RbYbBr₃ in Pm3̄m by hybrid DFT (HSE06) (remark: 4f levels left out) => calculated minimum direct energy gap 5.537 eV, shear modulus (VRH average) 12.15 GPa, aggregate Young's modulus Y (VRH) 30.94 GPa, elastic constant C11 52.38 GPa, elastic constant C12 7.87 GPa, elastic constant C44 7.91 GPa
Cd₃In in Pm3̄m, +2.4% equibiaxial strain in (001), other strain components zero by WC => lowest optical phonon frequency at Γ (imaginary shown as negative) 53.17 cm^-1
ScS₂ in P2₁/c by DFT-PBEsol => volume 16.8 Å^3/atom
ordered ZnS₀.₂₅Se₀.₇₅ in Pmc2₁ by DFT (r2SCAN) => volume 21.9 Å^3/atom
Sc₂InB₂N₅ in P1̄ by N12 => formation energy per atom -0.74 eV atom⁻¹
Ti3Ni4Ge4 in Immm, +1% biaxial strain in the (001) plane by DFT-PBEsol => volume 13.7 Å^3/atom
Al₉Tl₃N₂ in P3̄m1 by DFT (r2SCAN) => ρ 5.734 g/cc, mean NN distance 2.453 Å, a-axis lattice constant 6.136 Å, lattice constant c 7.851 Å, average first-shell bond length around the Tl site 3.011 Å
Sc₂HfZr₃Zn₆ in I4mm, (001)-plane biaxial strain: +1% by hybrid DFT (HSE06) => calculated band-gap energy 0.00 eV
Ti3VMoN5 in R3m by DFT-PBEsol => ρ 6.498 g/cc, mean NN distance 2.084 Å, a-axis lattice constant 2.947 Å, lattice constant c 36.75 Å, Mo-site bond length averaged over the 6 nearest neighbours 2.163 Å
Hf₃In in P6₃/mmc by optB86b-vdW => DOS within ~0.2 eV of EF 0.845 states/eV per atom
TlSbF₈ in Amm2 by PET-MAD-S 1.6 (machine-learned potential) => volume 13.8 Å^3/atom
Na₄Ba₂SrCaBi₄ in C2/m by DFT-PBEsol => volume 32.9 Å^3/atom
TiCu₆Al₆ in Immm by PET-OMat-S (machine-learned potential) => bulk elastic modulus 117 GPa
HgZnSSe in P6₃mc by DFT-PBEsol => calculated minimum direct energy gap 0.183 eV
NpCl₃ in P6₃/m by hybrid DFT (HSE06) => calculated band-gap energy 3.09 eV
Ru₂AgCu₃ in Amm2, +1.5% axial strain in the [001] direction by DFT (r2SCAN) => a-axis lattice constant 4.429 Å, unit-cell parameter b 2.497 Å, lattice constant c 14.59 Å, ρ 10.30 g/cc, mean NN distance 2.497 Å, shortest Cu–neighbor distance in the first coordination shell 2.497 Å